Calculated properties

Task: estimate the r2SCAN+rVV10 with HSE06 band edges result for Te on the Zn site in Mg2ZnTe3 (Cc, monoclinic).
Answer: number of unpaired spins in charge state +2 0.00, number of unpaired spins in charge state +1 1, number of unpaired spins in charge state 0 0.00, number of unpaired spins in charge state -1 1 and number of unpaired spins in charge state -2 0.00